## VRuCoGa (F4̄3m, No. 216), vanadium-site Mo, 1 of 8 replaced
DFT-PBEsol results
mean density of states in a window of roughly ±0.4 eV centred on EF: 0.862 states/eV per atom
spin polarization around the Fermi energy: 48.00 %
total magnetic moment per cell: 8.592 Bohr magnetons
largest single-site spin moment (m_max): 0.949 Bohr magnetons

## ordered Sn₀.₈Ge₀.₂S₀.₈Se₁.₂ (Cm, No. 8), 2D slab, 1 monolayer
PET-MAD-S 1.6+D3(BJ) (machine-learned potential) results
cleavage energy: 0.30 J m⁻²